Computed values

formula; symmetry; method; result
Rh2CoSn; Fm-3m; r2SCAN; "mass density 10.82 g cm⁻³; decomposition energy ΔEd (compound minus competing phases) 17 meV per atom; energy of cohesion 4.98 eV per atom; total DOS at the Fermi energy 0.44 per eV per atom"
Br3 Cs1 In1; Fm-3m, #225; r2SCAN+rVV10; "mass density 4.38 g cm⁻³; decomposition energy ΔEd (compound minus competing phases) 22 meV per atom; energy of cohesion 2.99 eV per atom"
Ag1 In1 Mg2 Te4; P-42m, #111; HSEsol; net magnetic moment μ 0.00 μB/atom
Gd1 Sn2 Zn1; P4/nmm, #129; r2SCAN; "shear modulus 38.3 GPa; Young modulus 96 GPa"
iron(IV) fluoride; P2_1/c, #14; HSE06; computed energy band gap 3.48 eV
CsAsO3; Pbcm; PBE; net magnetic moment μ 0.00 μB/atom
F6 Rb3 Y1; P-31c, #163; HSE06; computed energy band gap 8.13 eV
caesium chromium triiodide; Pbcn, #60; HSE06; average altermagnetic spin splitting (HSE06) 0.000 eV